Simulation summary

formula  symmetry  system  experiment  method  computed energy band gap [eV]
AgPdZr<sub>4</sub>  P4/mmm, No. 123  (1 0 1) facet, slab thickness = 12.6 Å  -  r2SCAN+SOC  0.00
Ga<sub>2</sub>Co<sub>4</sub>Mn<sub>2</sub>C  I4/mmm, No. 139  (1 0 1) facet, slab thickness = 4.2 Å  -  HSE06 hybrid DFT  0.00
rhombohedral MoWTi2C4  R3m  (11-20)-oriented surface, thickness t = 7.6 Å  -  HSEsol  0.00
BiRhSr  P2<sub>1</sub>/m, No. 11  (0 1 0) facet, slab thickness = 4.5 Å  -  HSEsol  0.00
In<sub>6</sub>PtSr<sub>2</sub>  P-3m1, No. 164  (10-10) facet, slab thickness = 22.8 Å  -  HSEsol  0.00
PbO<sub>2</sub> (plumbic oxide)  I4/m, No. 87  -  PbO2 (β, P42/mnm): optical gap = 1.7 eV  HSE06 hybrid DFT  1.36
InSbS  Pm, No. 6  -  -  TPSSh  1.42
Bi<sub>4</sub>Au<sub>4</sub>O<sub>4</sub>SeS<sub>3</sub>  Imm2, No. 44  -  -  SG4  0.00
Al<sub>5</sub>InSe<sub>5</sub>S  Cm, No. 8  -  -  HSE06+D3(BJ)  1.92
ScGe2Sb3Te8  Cm  sheet, 1 layer  -  SG4  0.00
PdSeICl  P-1, No. 2  -  -  HSE06 hybrid DFT  1.43
TaMo2  P4/mmm  (110) surface, 9.0 Å film  -  DFT (PBEsol)  0.00